Computed values

Calculations on an In atom (bonded to 5 O; to 6 O without the defect; 2.39 Å from the defect) at an O vacancy holding one H (charge +1; as H on metal; the missing O was bonded to 4 In; nearest metals In at 2.0 Å, In at 2.3 Å, In at 2.4 Å, In at 2.4 Å and In at 3.4 Å) in amorphous In-Ga-Zn oxide (In:Ga:Zn = 3:1:2) with LAK on r2SCAN geometries (remark: such values missed their lab check, which had only other elements; a learned potential made the glass; the structure isn't a minimum in HSE06; includes a lasting rearrangement of the glass) yield a quadrupole coupling C_Q of ¹¹⁵In of -123 MHz.
Calculations on the gas-phase dissociation BH(NMe2)2 → B(NMe2)2 + H with B2GP-PLYP-D3(BJ)//ωB97X-D3(BJ) (remark: not checked against measurements) yield a bond dissociation energy at 0 K of 4.43 eV.
Calculations on tetragonal (P42/nmc) ZrO2 with Nd on 18.8% of the cation sites and compensating vacancies on 4.69% of the O sites (stress-free, one quasi-random Zr26Nd6O61 cell) with DFT (LDA) (remark: the same calculation in r2SCAN+rVV10 missed its lab check; the tetragonal cell is distorted, and is tetragonal only on average; nearer to cubic than to tetragonal) yield an energy relative to the monoclinic phase of -108.4 meV per formula unit.
Calculations on the gas-phase reaction HfCpCl3 + HOSiH2OSiH2OH → Hf(OSiH2OSiH2OH)Cl3 + CpH (second reactant: a molecular model of a pair of neighbouring silanols; surface modeled: silica) with ωB97M-V//ωB97X-D3(BJ) (remark: another of the model's groups binds in the highest saddle, which may lie too low) yield a Eckart tunneling factor at the highest transition state (100 °C) of 2.4, a Eckart tunneling factor at the highest transition state (200 °C) of 1.8, a Eckart tunneling factor at the highest transition state (300 °C) of 1.5 and a Eckart tunneling factor at the highest transition state (400 °C) of 1.4.
With HSE06 on r2SCAN geometries, we obtain for a Zn atom (with a share of the trapped electrons; neighbours O at 1.92, 1.93 and 2.03 Å; nearest metal In at 2.65 Å; 4.23 Å from the defect) at interstitial H (charge -1; as a hydroxyl; nearest metals Ga at 2.5 Å, Zn at 2.6 Å, Zn at 2.7 Å, In at 2.7 Å and Zn at 2.8 Å) in amorphous InGaZnO4 (cooled at 270 K/ps) (remark: such values missed their lab check; a learned potential made the glass; it may ionize in a larger cell; metals trap two of the electrons, and in HSE06 such forms are almost never as stable as charge +1; includes a lasting rearrangement of the glass) a quadrupole coupling C_Q of ⁶⁷Zn of -25.7 MHz and a field-gradient asymmetry η of 0.45.
Calculations on the removal of one surface atom as AsCl3(g) on Cl-covered GaAs(110) at a coverage of 11.8 Cl atoms/nm², starting from the clean surface (surface unit cell of 1.35 nm²) with RPBE//r2SCAN+rVV10 (remark: not checked against measurements; a rebuilt layer, which a real surface needn't reach; an upper bound) yield a removal energy (at the easiest site found, with any ligands taken from the surface) of 0.30 eV.
Calculations on the reaction Mg(C5H5)2(g) + NH2* → NH(MgC5H5)* + C5H6(g) (exchange with a surface group; the two bonds swap partners) at a surface Ga atom on (0001) surface of GaN, hydrogen-terminated away from the reaction site (H coverage of 3/4 monolayer, adjacent Ga-H group, surface supercell of 1.05 nm²) with r2SCAN+rVV10 (remark: the surface rearranged as it relaxed) yield a length of the new Mg-N bond in the product of 2.01 Å.
With r2SCAN+rVV10, we obtain for bis(ethylcyclopentadienyl)ruthenium adsorbed on a full inhibitor layer of octylphosphonic acid (bound by OctPO3H2 + OH* → PC8H18O3* + H2O; 0.7 per nm²) on methylated a-SiO$_{2}$ slab modeling SiOCH, bearing 2.8 Si-CH$_{3}$ groups and 1.4 OH groups per nm² (1.45 nm² surface unit cell) (remark: not checked against measurements; one patch of a glass that a learned potential made; the slab may have a lower form) a molecular adsorption energy (negative if bound) of -0.89 eV.
With rev-vdW-DF2, we obtain for SiCl$_{2}$SiCl$_{3}$ adsorbate on IrSi(011) with Si termination, indexed with axes b < a < c (remark: this method missed its lab check; some starts fell apart, so it may be short-lived) a formation energy (against HCl(g), SiH4(g) and H2(g)) of -5.79 eV.
Calculations on a substitutional H dopant in C (carbon) [Fd$\bar{3}$m, cubic] (charge state 0, 1 unpaired spin, H displaced from the lattice site, defect density 1e20 cm⁻³) with PBEsol (partly with r2SCAN force constants) + T-matrix and Boltzmann transport (remark: the same calculation in r2SCAN missed its lab check; leaves out scattering by the defect's spin or reorientation; from a small supercell, whose images affect the defect strongly) yield a lattice thermal conductivity at 200 K of 932 W/(m K), a lattice thermal conductivity at 400 K of 444 W/(m K) and a lattice thermal conductivity at 600 K of 386 W/(m K).
Calculations on the gas-phase dissociative ionization e⁻ + GeCl(OMe) → GeCl + OCH3⁺ (rearranged) + 2 e⁻ with B2GP-PLYP-D3(BJ)//ωB97X-D3(BJ) (remark: not checked against measurements) yield a thermochemical threshold energy at 0 K of 11.15 eV.
With HSE06 on r2SCAN geometries, we obtain for an O atom (bonded to 2 Ga and 1 Zn; to 1 In, 2 Ga and 1 Zn without the defect; 3.77 Å from the defect) at interstitial H (charge +1; as a hydroxyl; nearest metals Ga at 2.3 Å, In at 2.4 Å, Ga at 2.5 Å, Ga at 2.8 Å and In at 3.0 Å) in amorphous mixed oxide of indium, gallium and zinc in the atomic proportions 2:1:1 (remark: such values missed their lab check; a learned potential made the glass; the sign means little, as η is near 1) a quadrupole coupling C_Q of ¹⁷O of 3.09 MHz.